compound  space group  method  shear modulus (Hill average) [GPa]  Young's modulus (Hill average) [GPa]  elastic constant C11 [GPa]  elastic constant C12 [GPa]  elastic constant C13 [GPa]  elastic constant C33 [GPa]
MgHf2N3I  P4/mmm  PET-OMat-S (machine-learned potential)  59.56  152.3  293.9  115.4  41.62  141.9
PtS  P42/mmc  r²SCAN  35.59  98.68  214.9  58.28  128.1  322.6